Calculated properties

When Ba$_{3}$Ag$_{8}$Zn$_{3}$ (Immm) is calculated with r2SCAN, the bare conduction-electron plasma energy E$_{p}$ is 3.60 eV, the lowest principal unscreened plasma frequency is 3.05 eV, the lowest plasmon energy is 7.72 eV, the quasi-static Q$_{LSPR}$ (−ε$_{1}$/ε$_{2}$) at 633 nm is 0.76, the solar absorptance α$_{s}$ (opaque) is 32 % and the visible light transmission (VLT) through a 10 nm film is 33 %.